Calculated properties

Formula; Symmetry; Functional; Result
Y₂AlCrO₆ (yttrium aluminum chromium oxide); P2₁/c; r2SCAN+U; splitting between the top valence band and the next same-spin band 0.01 eV
SrBe2H6; C2/m; r2SCAN; "average Bader charge of Sr 1.61 e; average Bader charge of Be 1.64 e; average Bader charge of H -0.81 e"